First-principles data

formula  symmetry  theory  remark  E$_{form}$ [eV/atom]
Al2InGaTeSe3  Pm  DFT-LDA  doubtful: it includes the strain energy of another functional's geometry  -0.5
Ca$_6$SeTe$_2$S$_3$  No. 5  SOGGA11  -  -1.8